| Compound | System | Method | Remark | Result |
|---|---|---|---|---|
| a-SiO$_{2}$ (4.1 OH/nm²) bearing O-MoO$_{2}$Br* from O-H* + MoO$_{2}$Br$_{2}$ → O-MoO$_{2}$Br* + HBr | reaction MoO2Br* + H2 → MoHOBr(OH)*, slab cell with a surface area of 1.45 nm² | ωB97M-V//r2SCAN+rVV10 | not checked against measurements; one patch of a glass that a learned potential made; the slab has a lower form | reaction energy from the separated reactants to the adsorbed products -0.17 eV |
| clean Mo(110) surface | reaction EtOH → OEt* + H* (by O-H scission; EtOH = ethanol), slab cell with a surface area of 1.12 nm² | optB88-vdW//r2SCAN+rVV10 | not checked against measurements | reaction energy from the separated reactants to the adsorbed products -2.53 eV |
| β-Si$_{3}$N$_{4}$(0001) with mixed OH/NH termination (6.0 and 6.0 groups per nm², respectively) | reaction O-H* + RuO4 → O-RuO3(OH)*, slab cell with a surface area of 1.50 nm² | optB88-vdW//r2SCAN+rVV10 | not checked against measurements; the slab has a lower form | ΔE$_{rxn}$ (separated reactants → adsorbed products, surface annealed) 0.46 eV |
| bare Ru(0001) | reaction [C2H5O]* + Ru(EtCp)2 → EtCp* + [C2H5O]Ru(EtCp) (Ru(EtCp)2 = bis(ethylcyclopentadienyl)ruthenium) at a full inhibitor layer of ethanol (bound by EtOH → C2H5O* + ½ H2; 5.7 per nm²), less one molecule per cell,, 1.57 nm² cell | optB88-vdW//r2SCAN+rVV10 | not checked against measurements; the separated products may be too high | ΔE, separated reactants → separated products 1.68 eV |
| surface reaction CFO_ads → CO_ads + F_ads on single-crystal Co(0001) | - | optB88-vdW//rev-vdW-DF2 | not checked against measurements | energy change of the surface reaction, each species adsorbed on its own -1.36 eV |
| Si$_{22}$C$_{22}$O$_{33}$H$_{66}$ supercell representing low-k OSG (SiCOH) with one terminal methyl per Si | reaction Si-O + HCl → Si-Cl + H-O of one molecule with one Si-O bond, for one reaction site picked to give a low-energy product, where O joining 2 Si at 128° is displaced from Si bonded to 3 O and 1 C, breaking a 1.65 Å bond | rev-vdW-DF2 on r2SCAN+rVV10 geometries | the same calculation in r2SCAN+rVV10 missed its lab check on reaction energies; the glass is a bond-switching model | E(product) − E(empty glass) − E(free molecule) -0.32 eV |
| amorphous Al$_{2}$O$_{3}$ surface with an OH density of 7.2 nm⁻² | reaction [C6H6N]* + MoOCl4 → Cl* + [C6H6N]MoOCl3 at a full inhibitor layer of aniline (bound by aniline + OH* → C6H6N* + H2O; 4.5 per nm²), slab cell with a surface area of 1.11 nm² | optB88-vdW//r2SCAN+rVV10 | not checked against measurements; one patch of a glass that a learned potential made; the slab has a lower form | ΔE, separated reactants → separated products -0.34 eV |
| surface reaction OH(ads) → H(ads) + O(ads) on Al/Ir-terminated IrAl(110) | - | r2SCAN+rVV10//rev-vdW-DF2 | not checked against measurements | energy change of the surface reaction, each species adsorbed on its own -0.42 eV |
| the reaction CH3C(CH2)N* → CH3C(CH)N* + H* on Si-terminated Mo3Si(110) | - | RPBE//rev-vdW-DF2 | not checked against measurements | energy change of the surface reaction, each species adsorbed on its own 0.23 eV |
| Si0.5Ge0.5(100)-(2×1), with one F on each dimer atom | etch step (*Si)SiF3 + *Ge-F → *Si + *Ge + SiF4(g) (SiF4 leaving, with a neighbour's F; once the site has reacted with 2 F2), at a site where one Si atom starts bonded to F at 1.56, F at 1.59, F at 1.60, Si at 2.34 Å, 1.22 nm² cell | rev-vdW-DF2//r2SCAN+rVV10 | not checked against measurements; one random arrangement of the alloy | reaction energy to separated products at the most favourable site found -0.24 eV; surface reaction energy before product desorption -0.50 eV |
| H transfer from adsorbed Cp to the Co/Si-terminated CoSi(100) surface to form cyclo[CCHCHCHCH]* and H* | - | RPBE//rev-vdW-DF2 | not checked against measurements | energy change of the surface reaction, each species adsorbed on its own 0.44 eV |
| Si(100)-(2×1), with one H on each dimer atom | reaction Mo(MeCp)(CO)2(NO) → MoC8H7NO3* (in which the surface's Si-Si bond parts; Mo(MeCp)(CO)2(NO) = dicarbonyl(methylcyclopentadienyl)(nitrosyl)molybdenum), 1.18 nm² cell | r2SCAN+rVV10 | not checked against measurements; other bonds change too | reaction energy from the separated reactants to the adsorbed products -0.89 eV |
| otherwise H-terminated 4H-SiC(000$\bar{1}$) with bilayer steps | reaction C2H2(g) → C2H2* (addition to dangling bonds; one C atom bonds to each site) at an atom of a step's edge and the lower terrace's nearest (bare Si and bare C), lateral cell area of 2.62 nm² | RPBE//r2SCAN+rVV10 | not checked against measurements | reaction energy from separated reactants to product -3.92 eV |
| MoF$_{5}$* + H* -> MoF$_{4}$* + HF* step on the Si-terminated tetragonal MoSi$_{2}$(112) slab | - | r2SCAN+rVV10//rev-vdW-DF2 | this method puts whole depositions too far uphill | energy change of the surface reaction, each species adsorbed on its own 1.22 eV |
| clean W(110) surface | reaction HfCp(NMe2)3 → Hf(C5H5)(NMe2)2* + NMe2* (HfCp(NMe2)3 = (cyclopentadienyl)tris(dimethylamido)hafnium) at a full inhibitor layer of bis(dimethylamino)dimethylsilane (bound by SiMe2(NMe2)2 → SiC4H12N* + C2H6N*; 1.3 per nm²), slab cell with a surface area of 1.48 nm² | r2SCAN+rVV10 | not checked against measurements; the inhibitors move aside, over an unknown barrier | reaction energy from the separated reactants to the adsorbed products 1.13 eV |
| reaction Rh(CH$_{2}$CHCHCH$_{2}$)* + O* → Rh(CH$_{2}$CHCHCH)* + OH* on the Rh(111) surface | - | rev-vdW-DF2 | this method puts whole depositions too far uphill | energy change of the surface reaction, each species adsorbed on its own 0.08 eV |